Formula & System & Functional & Remark & Quadrupole coupling C_Q of ¹¹⁵In [MHz] & Field-gradient asymmetry η \\
\hline
a-InGaZnO$_{4}$ model prepared by cooling at 3 K/ps & In atom (with a share of the trapped electrons; neighbours O at 2.14, 2.29 and 2.37 Å; H at 2.16 Å; nearest metal In at 2.96 Å; 1.62 Å from the defect) at an O vacancy holding one H (charge -1; as H on metal; the missing O was bonded to 3 In; nearest metals In at 1.6 Å, In at 2.1 Å, In at 2.2 Å, Ga at 2.9 Å and Ga at 3.5 Å) & HSE06 on r²SCAN geometries & such values missed their lab check, which had only other elements; a learned potential made the glass; metals trap two of the electrons, and in HSE06 such forms are almost never as stable as charge +1 & -425 & 0.37 \\